At the r2SCAN meta-GGA level, double perovskite Ca₂ScNbO₆ (temperature: 300) shows a lattice thermal conductivity κL in the c direction at 300 K from the phonon BTE with the r2SCAN functional of 5.22 W m⁻¹ K⁻¹.
At the r2SCAN meta-GGA level, Mg₂Ge₃O₈ (P4₃32, No. 212) (temperature: 300) shows a lattice thermal conductivity κL in the c direction at 300 K from the phonon BTE with the r2SCAN functional of 12.23 W m⁻¹ K⁻¹.
At the r2SCAN meta-GGA level, ZrGe₂O₆ (P4₂/mnm, No. 136) (temperature: 300) shows a lattice thermal conductivity κL in the c direction at 300 K from the phonon BTE with the r2SCAN functional of 10.86 W m⁻¹ K⁻¹.
According to r²SCAN+rVV10, CdGaSbTe (Pmn2₁, No. 31) (temperature: 300) has a lattice thermal conductivity κL in the c direction at 300 K from the phonon BTE with the r2SCAN functional of 5.20 W m⁻¹ K⁻¹.
At the r2SCAN meta-GGA level, Rb2GeS3 (C2/m) (temperature: 300) shows a lattice thermal conductivity κL in the c direction at 300 K from the phonon BTE with the r2SCAN functional of 0.43 W m⁻¹ K⁻¹.
At the r2SCAN meta-GGA level, SrWN₃ (P2₁/c, No. 14) (temperature: 300) shows a lattice thermal conductivity κL in the c direction at 300 K from the phonon BTE with the r2SCAN functional of 4.29 W m⁻¹ K⁻¹.
At the r2SCAN meta-GGA level, ZrSnO₄ (P2/c, No. 13) (temperature: 300) shows a lattice thermal conductivity κL in the c direction at 300 K from the phonon BTE with the r2SCAN functional of 13.24 W m⁻¹ K⁻¹.
According to r2SCAN meta-GGA, ZnBeO₂ (Pna2₁, No. 33) (temperature: 300) has a lattice thermal conductivity κL in the c direction at 300 K from the phonon BTE with the r2SCAN functional of 24.08 W m⁻¹ K⁻¹.
According to r2SCAN meta-GGA, InGaAl₂O₆ (C2/c, No. 15) (temperature: 300, grain: 1) has a lattice thermal conductivity κL in the c direction at 300 K from the phonon BTE with the r2SCAN functional of 7.46 W m⁻¹ K⁻¹.
According to r2SCAN meta-GGA, ZnBeTe₂ (I4̄2d, No. 122) (temperature: 300) has a lattice thermal conductivity κL in the c direction at 300 K from the phonon BTE with the r2SCAN functional of 15.11 W m⁻¹ K⁻¹.
According to r2SCAN meta-GGA, Na₂ZnPtO₄ (P2/c, No. 13) (temperature: 300) has a lattice thermal conductivity κL in the c direction at 300 K from the phonon BTE with the r2SCAN functional of 9.55 W m⁻¹ K⁻¹.
At the r²SCAN+rVV10 level, CuCdGaS₃ (Cc, No. 9) (temperature: 300) shows a lattice thermal conductivity κL in the c direction at 300 K from the phonon BTE with the r2SCAN functional of 4.60 W m⁻¹ K⁻¹.